RPBE on r²SCAN geometries run on Ti interstitial in a-Ti42C17N41, relaxed from the largest voids, mean over sites (remark: the same calculation in r2SCAN missed its lab check; a learned potential made the glass; single hops understate the barrier to diffusion) finished: E_sol(TS) of the lowest-barrier hop, ref. bulk Ti = -0.31 eV
RPBE//rev-vdW-DF2 run on reaction Zr(CH3CH(CH2)CH3)F3* → Zr(CH3C(CH2)CH3)F3* + H* on Al-terminated D023-ZrAl3(110) (remark: this method puts whole depositions too far uphill) finished: reaction energy at infinite separation of the adsorbed species = 0.13 eV
LAK on r²SCAN geometries run on amorphous oxide of In and Ga in the atomic ratio 1:1, Ga atom (with a share of the trapped electrons; neighbours O at 1.88, 1.88 and 1.94 Å; nearest metal In at 2.67 Å; 1.5 Å from the defect) at an O vacancy (charge 0; the missing O was bonded to 1 In and 2 Ga; nearest metals Ga at 1.5 Å, In at 1.6 Å, Ga at 2.6 Å, Ga at 3.3 Å and In at 3.4 Å) (remark: such values missed their lab check; a learned potential made the glass; the sign means little, as η is near 1) finished: C_Q(⁷¹Ga) = -14.2 MHz, electric-field-gradient (EFG) asymmetry η = 0.87
DFT-HSE06 run on 4H-SiC [P6_3mc, hexagonal], pair made of phosphorus at the silicon position and interstitial carbon, in its lowest form at each charge (remark: the spin is unsure; not checked against measurements) finished: V_rel (q = +1, EF = VBM) = 10.4 Å3, relaxation volume for q = +1, EF at the CBM = 10.8 Å3, strain derivative of the defect formation energy, dE_f/dε, for biaxial tension in the (001) plane, q = +1, EF at the VBM = -277 meV/%, strain sensitivity of the defect formation energy under [100] uniaxial tensile stress, signed minimum over orientations (q = +1, Fermi level at VBM) = -153 meV/%, max. dE_f/dε over orientations (uniaxial stress ∥ [100], tensile ε > 0, q = +1, EF = E_VBM) = -23 meV/%
HSE06 on r²SCAN geometries run on amorphous oxide with a metal composition of In:Ga:Zn = 2:3:1, Ga atom (bonded to 5 O; 3.96 Å from the defect) at an O vacancy (charge 0; the missing O was bonded to 1 In and 2 Ga; nearest metals Ga at 1.6 Å, Ga at 1.6 Å, In at 2.3 Å, Ga at 3.5 Å and Ga at 3.8 Å) (remark: such values missed their lab check; a learned potential made the glass) finished: C_Q(⁷¹Ga) = -37.0 MHz
HISS + one-dimensional multiphonon theory with HSE06 coupling run on Si-I, pair made of tin on a lattice site and a copper interstitial, net spin 0 μB at charge +1 and 1 μB at charge 0 (remark: depends on the cell's size; from an extrapolated curve; other routes probably dominate; such values missed their lab check badly, and real capture can be far faster) finished: direct non-radiative multiphonon capture cross-section for electrons at 300 K, defect initially in charge state +1 = 9.2e-15 cm²
DFT-r2SCAN run on Pd1 Si1 [Pnma, orthorhombic], suspended 0.57 nm diameter [010]-oriented nanowire, 6 atoms per repeat, as Pd3Si3 finished: mean change in bond length after relaxation, relative to the as-cut structure = -4.5 %, maximum wire width measured from nucleus to nucleus = 4.4 angstrom
transition-state theory on r²SCAN+rVV10 run on single Ir adatom at a B-type step on Ir(111) with Al in every other edge site (remark: this method missed its lab check on barriers; the adatom is metastable, as it's lower once it enters or rearranges the surface; the added element's arrangement is assumed) finished: hop frequency per pathway along the bottom of the step at 25 °C = 0.0035 s⁻¹, hop frequency per pathway along the bottom of the step at 100 °C = 3.1 s⁻¹